Computed values

CoRu5 (10-10) surface [R32, no. 155], thickness t = 8.0 Å by r²SCAN → D(E) averaged from about 0.2 eV below to about 0.2 eV above EF 1.049 states/eV per atom, spin polarization ratio near the Fermi energy -0.81 %, maximum local spin moment 2.091 Bohr magnetons
Cd2ZnSe3 [Imm2], (010) surface, 12.6 Å film by HSE12 (remark: doubtful: it includes the strain energy of another functional's geometry) → surface formation energy 0.3 J m-2
BNbO4 [F-43m, no. 216] by SevenNet-l3i5 (machine-learned potential) (remark: without LO-TO splitting) → highest phonon wavenumber at q = 0 (without LO–TO splitting) 1095 cm⁻¹
PbHg2BeS4 [P-42m, no. 111] by r²SCAN → cell volume per atom 24 Å³/atom
K2LaO6At [Fm-3m], Se substituting for At, 1 in 4 by PBEsol → net spin magnetic moment per cell 0.998 Bohr magnetons, maximum local spin moment 0.132 Bohr magnetons
GaIn4As4Sb [Cm, no. 8], neutral As monovacancy (V(As)) (site 2 of 4), 30-atom host supercell, chemical potentials taken from the elemental phases by r²SCAN (remark: doubtful) → formation energy 2.7 eV
M-type LuTaO4 [C2/c], Mn substituting for Ta, 1 in 4 by HSE06 → computed largest eigenvalue gap in the neighborhood of the Fermi level 2.862 eV, computed HOMO-LUMO gap 2.862 eV, net spin magnetic moment per cell 2 Bohr magnetons, maximum local spin moment 1.795 Bohr magnetons
Ga2PtMg6 [P31m, no. 157], Sn dopant on a Mg site (Sn(Mg)) (13-fold site), 1 in every 36 substituted by optPBE-vdW (remark: doubtful: it includes the strain energy of another functional's geometry) → energy of substitution 0.2 eV
ZnSn3O4 [Amm2, no. 38], atomically thin sheet, 1-layer by rVV10 → formation energy from the elements -1.3 eV per atom
CsRbPuO2Br4 [Cm] by HSE06 → magnetic moment per atom 0.2 μB per atom
MgHgS2 [R-3m] by r2SCAN+D3(BJ) → hole effective mass (harmonic mean over directions) 1.012 mₑ
MnLiF4 [P21/c, no. 14] by LDA+U → magnetic moment per atom 0.7 μB per atom
GaAgScLa [F-43m, no. 216], neutral Ag monovacancy (V(Ag)), calculated in a cell of 32 atoms by BLYP → D(E) averaged from about 0.4 eV below to about 0.4 eV above EF 1.004 states/eV per atom
CdCuCsSe2 [C2/m, no. 12], neutral Cu monovacancy (V(Cu)), calculated in a cell of 30 atoms by PBEsol → computed largest eigenvalue gap in the neighborhood of the Fermi level 1.658 eV, computed HOMO-LUMO gap 0.000 eV
FeZrF6 [Fm-3m], neutral Fe vacancy, 32-atom cell by r2SCAN+rVV10 → net spin magnetic moment per cell 14 Bohr magnetons, maximum local spin moment 4.032 Bohr magnetons
TiGeO4 [P2/c, no. 13], Er dopant on a Ti site (Er(Ti)), 1 in every 4 substituted by SCAN+rVV10 → computed HOMO-LUMO gap 0.000 eV
PdNiGe [P4/nmm] by optB88-vdW → D(E) averaged from about 0.4 eV below to about 0.4 eV above EF 0.228 states/eV per atom
Pb2BaI6 [R-3m, no. 166], neutral Ba monovacancy (V(Ba)), 36-atom host supercell, chemical potentials taken from the elemental phases by rVV10 → formation energy 7.1 eV
MoNbN [P4/nmm, no. 129] by LAK → D(E) averaged from about 0.4 eV below to about 0.4 eV above EF 0.297 states/eV per atom
TiSi3O8 [P3, no. 143], neutral interstitial Si (Si(i)), 36-atom host supercell, chemical potentials taken from the elemental phases by r2SCAN+D3(BJ) → formation energy 3.1 eV
NiV7 [I4/mmm, no. 139] by r²SCAN → a 4.164 Å, c-axis length 11.82 Å
ZnPdY (10-10) surface [P-62m, no. 189], thickness t = 18.7 Å by HSE06 → computed energy gap 0.0 eV
Zn4Pt5Zr (110) surface [P4/mmm, no. 123], thickness t = 4.1 Å by PBEsol (remark: doubtful) → D(E) averaged from about 0.2 eV below to about 0.2 eV above EF 0.487 states/eV per atom
Al2B4N5As [R3, no. 146], neutral interstitial B (B(i)), calculated in a cell of 48 atoms by PBEsol → net spin magnetic moment per cell 1 Bohr magnetons, maximum local spin moment 0.133 Bohr magnetons
InIr2Ti (110) surface [P4/mmm, no. 123], thickness t = 6.3 Å by r²SCAN → average nearest-neighbor distance 2.641 Å, height difference between the highest and lowest nuclei in the film 4.995 Å, shortest interatomic distance d_min 2.539 Å
Zn4Ag (101) surface [I4/mmm, no. 139], thickness t = 8.2 Å by HSE12 → D(E) averaged from about 0.2 eV below to about 0.2 eV above EF 0.281 states/eV per atom
Ag2Al3 [R-3m], neutral Xe interstitial, 35-atom cell by r²SCAN → largest atomic shift in the host crystal 2.539 Å
RhPt2Zn3 [P4/mmm], (101) surface, 11.4 Å film by HSE06 → vacuum work function 4.5 eV
YLiS2 (001) surface [I41/amd, no. 141], thickness t = 11.0 Å by PBEsol → E_vac − E_VBM 5.0 eV
GeSi5 [R3], neutral Ge vacancy (site 2 of 2), 48-atom cell, Si-rich by HSE06 (remark: doubtful: it includes the strain energy of another functional's geometry) → formation energy 4.4 eV
Co3Al [Fm-3m], (110) surface, 4.0 Å film by HSE06 (remark: doubtful: the cells may be in different spin or electronic states, so their differences needn't come from the stated change) → D(E) averaged from about 0.2 eV below to about 0.2 eV above EF 0.344 states/eV per atom, spin polarization ratio near the Fermi energy 1.33 %, maximum local spin moment 2.166 Bohr magnetons
Pt2SnS2Se4 [Cm, no. 8], neutral Sn antisite on the Pt site (Sn(Pt)) (next to 6 Se), 36-atom host supercell, chemical potentials taken from the elemental phases by BEEF-vdW (remark: doubtful: it includes the strain energy of another functional's geometry) → formation energy 0.3 eV